DFT results

Within transition-state theory on ωB97M-V//r2SCAN+rVV10, the reaction Zn(C2H5)2(g) → ZnC2H5* + C2H5* (dissociative adsorption; ZnC2H5 goes to the As atom and C2H5 to the Ga atom) at two top atoms that face each other across a trough (bare Ga and bare As) on clean (110) surface of GaAs (1.35 nm² cell) (remark: r2SCAN+rVV10 missed its lab check on barriers) is found to have a log10 of the rate constant in s⁻¹ from the adsorbed state at 400 °C of 12.1, a log10 of the rate constant in s⁻¹ from the adsorbed state at 550 °C of 12.2 and a log10 of the rate constant in s⁻¹ from the adsorbed state at 700 °C of 12.4. The reaction O-H* + O-SiF3* → (O)2SiF2* + HF (later ligand exchange; following O-H* + SiF4 → O-SiF3* + HF; the grafted Si is bonded to one O of the surface) on amorphous SiO2 surface with an OH density of 4.1 nm⁻² (1.45 nm² cell) was studied in transition-state theory on ωB97M-V//r2SCAN+rVV10 (remark: r2SCAN+rVV10 missed its lab check on barriers; a higher saddle may lie on the way; one patch of a glass that a learned potential made), where its lg(k/s⁻¹) at 100 °C equals -1.8, its lg(k/s⁻¹) at 200 °C equals 0.9, its lg(k/s⁻¹) at 300 °C equals 2.6 and its lg(k/s⁻¹) at 400 °C equals 3.8. Within transition-state theory on HSE06-D3(BJ)//r2SCAN+rVV10, the reaction C-H* + ZnEt2 → C-ZnEt* + C2H6 (ligand exchange on a hydrogen-ended surface) on diamond(111) with each uppermost C atom capped by one H atom (0.88 nm² cell) (remark: not checked against measurements) is found to have a log10 of the rate constant in s⁻¹ from the adsorbed state at 300 °C of -11.0 and a log10 of the rate constant in s⁻¹ from the adsorbed state at 400 °C of -7.5. Within transition-state theory on RPBE//r2SCAN+rVV10, the etch step (*N)2(*NH)Si(SH) + HF(g) + H2O(g) → (*N)2(*NH)SiF + H2O(g) + H2S(g) (HF replacing SH, with H2O as the proton's relay) on β-phase Si3N4 (0001) surface functionalized with NH2 at 6.0 groups/nm² and NH at 6.0 groups/nm² (1.50 nm² cell) (remark: r2SCAN+rVV10 missed its lab check on barriers; a barrierless path may exist; a higher saddle may lie on the way) is found to have a log10 of the rate constant in s⁻¹ for reaction from the adsorbed state at 25 °C of -21.2 and a log10 of the rate constant in s⁻¹ for reaction from the adsorbed state at 250 °C of -6.4. The reaction NH2(g) + H* → NH3(g) (abstraction by a radical) at a surface Si atom on 2 × 1 H-covered (001) surface of cubic 3C-SiC (1.52 nm² cell) was studied in transition-state theory on RPBE//r2SCAN+rVV10 (remark: r2SCAN+rVV10 missed its lab check on barriers; a higher saddle may lie on the way; an electron probably moves on adsorption; other bonds change too; the surface has already gained unpaired spins), where its log10 of the rate constant in s⁻¹ from the adsorbed state at 1100 °C equals 11.9 and its log10 of the rate constant in s⁻¹ from the adsorbed state at 1350 °C equals 12.6. Within transition-state theory on r2SCAN+rVV10, the reaction SiH3(NiPr2) → SiH3* + NiPr2* (dissociative adsorption) on pristine InP(110) surface (1.47 nm² cell) (remark: this method missed its lab check on barriers; a lower path may exist) is found to have a log10 of the rate constant in s⁻¹ from the adsorbed state at 100 °C of -3.0, a log10 of the rate constant in s⁻¹ from the adsorbed state at 200 °C of 0.2, a log10 of the rate constant in s⁻¹ from the adsorbed state at 300 °C of 2.4 and a log10 of the rate constant in s⁻¹ from the adsorbed state at 400 °C of 3.9. The reaction H* + H* → H2(g) (recombinative desorption) at neighbouring atoms of two dimers in one row (Ge-H and Ge-H) on H-covered Ge(001)-2×1, strained by −1.5% in its plane (2.48 nm² cell) was studied in transition-state theory on r2SCAN+rVV10 (remark: this method missed its lab check on barriers), where its lg(k/s⁻¹) at 300 °C equals -0.1, its lg(k/s⁻¹) at 400 °C equals 2.1 and its lg(k/s⁻¹) at 500 °C equals 3.7. The reaction SnCl3* → SnCl2* + Cl* (decomposition of an adsorbed fragment; the group's Cl moves to a surface Si atom that is three or more bonds from its site, and its Sn atom bonds to a surface Si atom that is three or more bonds from its site) at neighbouring atoms of two dimers in one row (Si-SnCl3 and Si-Cl) on otherwise clean silicon(001) with the 2×1 reconstruction (2.36 nm² cell) was studied in transition-state theory on rev-vdW-DF2//r2SCAN+rVV10 (remark: r2SCAN+rVV10 missed its lab check on barriers; a state with two lone dangling bonds may have a lower, spin-polarized form; the surface rearranged as it relaxed), where its log₁₀[k(400 °C)/s⁻¹] for the barrier-crossing step equals 9.9, its log₁₀[k(600 °C)/s⁻¹] for the barrier-crossing step equals 10.5, its log₁₀[k(800 °C)/s⁻¹] for the barrier-crossing step equals 10.8 and its log₁₀[k(1000 °C)/s⁻¹] for the barrier-crossing step equals 11.1. Within transition-state theory on HSE06-D3(BJ)//r2SCAN+rVV10, the ligand transfer F* + HCOOH → HCOO* + HF, which hands HCOO to a top Zn atom (originally bonded to 5 F) on (110)-oriented ZnF2 surface (1.65 nm² cell) (remark: r2SCAN+rVV10 missed its lab check on barriers; the products lie above the transition state) is found to have a log10 of the rate constant (s⁻¹) from the adsorbed state at 150 °C of 1.2, a log10 of the rate constant (s⁻¹) from the adsorbed state at 250 °C of 3.2 and a log10 of the rate constant (s⁻¹) from the adsorbed state at 350 °C of 4.6. Within transition-state theory on rev-vdW-DF2//r2SCAN+rVV10, the reaction Me* + H* → CH4 (ligand's removal by adsorbed hydrogen; following CH4 → Me* + H*) on unpassivated Cu(111) surface (0.88 nm² cell) (remark: not checked against measurements) is found to have a lg(k/s⁻¹) at 100 °C of 3.0, a lg(k/s⁻¹) at 200 °C of 5.3, a lg(k/s⁻¹) at 300 °C of 6.8 and a lg(k/s⁻¹) at 400 °C of 7.8. Within transition-state theory on RPBE//r2SCAN+rVV10, the reaction Br* + H* → HBr(g) (recombinative desorption) at the two atoms of one dimer (Ge-Br and Sn-H) on otherwise clean germanium (001)-(2×1) surface (2.56 nm² cell) (remark: r2SCAN+rVV10 missed its lab check on barriers) is found to have a lg(k/s⁻¹) at 300 °C of 2.7, a lg(k/s⁻¹) at 400 °C of 4.2 and a lg(k/s⁻¹) at 500 °C of 5.4. Within transition-state theory on ωB97M-V//r2SCAN+rVV10, the reaction CH3* + H* → CH4(g) (recombinative desorption) at two bonded surface atoms (Ga-CH3 and N-H) on otherwise bare GaN(10-10) surface under −1.5% biaxial strain (1.28 nm² cell) (remark: r2SCAN+rVV10 missed its lab check on barriers) is found to have a lg(k/s⁻¹) at 700 °C of 0.2, a lg(k/s⁻¹) at 900 °C of 2.4 and a lg(k/s⁻¹) at 1100 °C of 4.0. The reaction N2H4 → NHNH2* + H* (dissociative adsorption) on pristine InAs(110) surface (1.57 nm² cell) was studied in transition-state theory on RPBE//r2SCAN+rVV10 (remark: r2SCAN+rVV10 missed its lab check on barriers), where its log10 of the rate constant in s⁻¹ from the adsorbed state at 400 °C equals -2.0. The reaction O-H* + VOCl3 → O-VOCl2* + HCl (first ligand exchange) on hydroxylated α-Al2O3(0001) surface (15.3 bridging OH nm⁻²) (1.37 nm² cell) was studied in transition-state theory on HSE06-D3(BJ)//r2SCAN+rVV10 (remark: r2SCAN+rVV10 missed its lab check on barriers; a higher saddle may lie on the way; the products lie above the transition state; the saddle covers only a later part of the step), where its log10 k_IS→TS (k in s⁻¹, IS = start of the path) at 100 °C equals 9.4, its log10 k_IS→TS (k in s⁻¹, IS = start of the path) at 200 °C equals 10.2, its log10 k_IS→TS (k in s⁻¹, IS = start of the path) at 300 °C equals 10.6 and its log10 k_IS→TS (k in s⁻¹, IS = start of the path) at 400 °C equals 11.0. Within transition-state theory on RPBE//r2SCAN+rVV10, the reaction O-H* + InMe2(OiPr) → O-InMe(OiPr)* + CH4 (first ligand exchange) on hydroxylated In2O3 (bixbyite) (111), 3.4 bridging OH/nm^2 (1.78 nm² cell) (remark: r2SCAN+rVV10 missed its lab check on barriers) is found to have a log10 of the rate constant in s⁻¹ from the adsorbed state at 100 °C of -2.3, a log10 of the rate constant in s⁻¹ from the adsorbed state at 200 °C of 1.0, a log10 of the rate constant in s⁻¹ from the adsorbed state at 300 °C of 3.2 and a log10 of the rate constant in s⁻¹ from the adsorbed state at 400 °C of 4.7. Within transition-state theory on HSE06-D3(BJ)//r2SCAN+rVV10, the ligand transfer F* + BI3 → I* + BFI2, which hands I to a top Zn atom (originally bonded to 4 F and 1 O) on fluorinated (10-10)-oriented wurtzite ZnO, fluorine areal density 11.9×10¹⁴ cm⁻² (1.34 nm² cell) (remark: r2SCAN+rVV10 missed its lab check on barriers; a higher saddle may lie on the way; the products lie above the transition state; the surface is metastable, as it has a lower form) is found to have a log10 of the rate constant (s⁻¹) from the adsorbed state at 150 °C of 10.5, a log10 of the rate constant (s⁻¹) from the adsorbed state at 250 °C of 10.9 and a log10 of the rate constant (s⁻¹) from the adsorbed state at 350 °C of 11.3. Within transition-state theory on HSE06-D3(BJ)//r2SCAN+rVV10, the ligand transfer F* + Hacac → acac* + HF, which hands acac to a top Ga atom (originally bonded to 5 F) on amorphous GaF3 (1.39 nm² cell) (remark: r2SCAN+rVV10 missed its lab check on barriers; a lower path may exist; one site of one small amorphous model; the products lie above the transition state) is found to have a log10 of the rate constant (s⁻¹) from the adsorbed state at 150 °C of 2.8, a log10 of the rate constant (s⁻¹) from the adsorbed state at 250 °C of 4.7 and a log10 of the rate constant (s⁻¹) from the adsorbed state at 350 °C of 6.0. Within transition-state theory on ωB97M-V//r2SCAN+rVV10, the reaction S-H* + Si2Cl6 → S-Si(SiCl3)Cl2* + HCl (first ligand exchange; SiCl3 = trichlorosilyl) on zinc-blende ZnS(110) with 2/3 ML molecular H2S and 1/3 ML dissociated H2S (SH + H), ML counted per top Zn (1.22 nm² cell) (remark: r2SCAN+rVV10 missed its lab check on barriers; the reference surface relaxed to a lower form) is found to have a log10 of the rate constant in s⁻¹ from the adsorbed state at 300 °C of 5.6 and a log10 of the rate constant in s⁻¹ from the adsorbed state at 400 °C of 6.5. Within transition-state theory on r2SCAN+rVV10, the reaction N-H* + AlH3(NEtMe2) → N-AlH2(NEtMe2)* + H2 (first ligand exchange) on (10-10) surface of AlN with one NH2 group on each outermost aluminum atom and one hydrogen atom on each outermost nitrogen atom (0.93 nm² cell) (remark: this method missed its lab check on barriers; a higher saddle may lie on the way) is found to have a log10 of the rate constant (s⁻¹) for reaction from the adsorbed state at 100 °C of 3.3, a log10 of the rate constant (s⁻¹) for reaction from the adsorbed state at 200 °C of 5.3, a log10 of the rate constant (s⁻¹) for reaction from the adsorbed state at 300 °C of 6.6 and a log10 of the rate constant (s⁻¹) for reaction from the adsorbed state at 400 °C of 7.5. Within transition-state theory on rev-vdW-DF2//r2SCAN+rVV10, the reaction H* + H* → H2(g) (recombinative desorption) at two bonded surface atoms (Ga-H and Sb-H) on otherwise adsorbate-free GaSb(110) surface (1.58 nm² cell) (remark: r2SCAN+rVV10 missed its lab check on barriers) is found to have a lg(k/s⁻¹) at 400 °C of 5.7, a lg(k/s⁻¹) at 550 °C of 7.0 and a lg(k/s⁻¹) at 700 °C of 8.0. The reaction O-Sn(tBu)(NMe2)2* + H2O → O-Sn(tBu)(NMe2)(OH)* + HNMe2 (co-reactant's ligand exchange; following O-H* + Sn(tBu)(NMe2)3 → O-Sn(tBu)(NMe2)2* + HNMe2; the grafted Sn is bonded to one O of the surface) on hydroxylated rutile SnO2(110) (4.7 terminal OH nm⁻², 4.7 bridging OH nm⁻²) (1.29 nm² cell) was studied in transition-state theory on rev-vdW-DF2//r2SCAN+rVV10 (remark: r2SCAN+rVV10 missed its lab check on barriers; a lower path may exist; sensitive to the slab's thickness), where its log10 of the rate constant in s⁻¹ from the adsorbed state at 300 °C equals 10.6 and its log10 of the rate constant in s⁻¹ from the adsorbed state at 400 °C equals 11.1. The reaction O-H* + O-La(OH)2* → (O)2La(OH)* + H2O (condensation; following O-H* + LaCp3 → O-La(C5H5)2* + CpH and then O-La(C5H5)2* + H2O → O-La(C5H5)(OH)* + CpH and then O-La(C5H5)(OH)* + H2O → O-La(OH)2* + CpH; the grafted La is bonded to one O and two OH of the surface) on hydroxylated hexagonal La2O3(0001), with 10.0 OH per nm² (1.20 nm² cell) was studied in transition-state theory on RPBE//r2SCAN+rVV10 (remark: not checked against measurements; the products lie above the transition state), where its lg(k/s⁻¹) at 100 °C equals 5.2, its lg(k/s⁻¹) at 200 °C equals 6.5, its lg(k/s⁻¹) at 300 °C equals 7.3 and its lg(k/s⁻¹) at 400 °C equals 7.9. The reaction NH2* + H* → NH* + H2(g) (elimination from an adsorbed fragment; the group's H leaves with the other site's H, and its N atom bonds to that site) at two bonded surface atoms (In-NH2 and N-H) on otherwise adsorbate-free InN(10-10) surface (1.61 nm² cell) was studied in transition-state theory on HSE06-D3(BJ)//r2SCAN+rVV10 (remark: not checked against measurements; a higher saddle may lie on the way; the surface rearranged as it relaxed), where its lg(k/s⁻¹) at 400 °C equals -16.2, its lg(k/s⁻¹) at 550 °C equals -10.9 and its lg(k/s⁻¹) at 700 °C equals -7.2. The ligand transfer F* + Si(CH3)4 → CH3* + SiF(CH3)3, which hands CH3 to a top Sc atom (originally bonded to 6 F) on ScF3(100) surface at a six-coordinate site (1.62 nm² cell) was studied in transition-state theory on rev-vdW-DF2//r2SCAN+rVV10 (remark: r2SCAN+rVV10 missed its lab check on barriers; the products lie above the transition state), where its log10 of the rate constant (s⁻¹) from the adsorbed state at 150 °C equals -10.4, its log10 of the rate constant (s⁻¹) from the adsorbed state at 250 °C equals -6.1 and its log10 of the rate constant (s⁻¹) from the adsorbed state at 350 °C equals -3.2. The etch step *RuF2 + *F → RuF3(g) (the Ru is an adatom, and takes F from the terrace) on RuAl(110) surface carrying 4.0 F atoms per nm² on its terrace (1.00 nm² cell) was studied in transition-state theory on r2SCAN+rVV10 (remark: not checked against measurements; a higher saddle may lie on the way; r2SCAN+rVV10's magnetism here may be an artefact; the products lie above the transition state), where its log10[k(25 °C)/s⁻¹] for crossing the barrier equals -5.8, its log10[k(250 °C)/s⁻¹] for crossing the barrier equals 2.3 and its log10[k(600 °C)/s⁻¹] for crossing the barrier equals 6.6. Within transition-state theory on ωB97M-V//r2SCAN+rVV10, the reaction O-H* + HfCl4 → O-HfCl3* + HCl (first ligand exchange) on hydroxylated monoclinic HfO2(-111), with 2.3 terminal OH and 2.3 bridging OH per nm² (1.31 nm² cell) (remark: r2SCAN+rVV10 missed its lab check on barriers; other bonds change too) is found to have a log10 of the rate constant in s⁻¹ from the adsorbed state at 100 °C of -2.5, a log10 of the rate constant in s⁻¹ from the adsorbed state at 200 °C of 0.7, a log10 of the rate constant in s⁻¹ from the adsorbed state at 300 °C of 2.8 and a log10 of the rate constant in s⁻¹ from the adsorbed state at 400 °C of 4.3. Within transition-state theory on HSE06-D3(BJ)//r2SCAN+rVV10, the reaction SiH2Cl* → SiHCl* + H* (decomposition of an adsorbed fragment; the group's H moves to a surface Si atom that is three or more bonds from its site, and its Si atom bonds to a surface Si atom that is two bonds from its site) at the two atoms of one dimer (Ge-SiH2Cl and Ge-Cl) on otherwise clean silicon (001)-(2×1) surface (2.36 nm² cell) (remark: r2SCAN+rVV10 missed its lab check on barriers; a lower path may exist; may be too high, as neighbouring dimers tilt alike at a saddle; other bonds change too; the reference surface relaxed to a lower form) is found to have a lg(k/s⁻¹) at 400 °C of 1.3, a lg(k/s⁻¹) at 600 °C of 3.8, a lg(k/s⁻¹) at 800 °C of 5.5 and a lg(k/s⁻¹) at 1000 °C of 6.6. Within transition-state theory on rev-vdW-DF2//r2SCAN+rVV10, the reaction NH2* → NH* + H* (ligand's decomposition on a metal; following NH3 → NH2* + H) on unpassivated Pt(111) surface (1.07 nm² cell) (remark: not checked against measurements; its electronic state is in doubt) is found to have a lg(k/s⁻¹) at 100 °C of -1.2, a lg(k/s⁻¹) at 200 °C of 1.9, a lg(k/s⁻¹) at 300 °C of 3.8 and a lg(k/s⁻¹) at 400 °C of 5.2.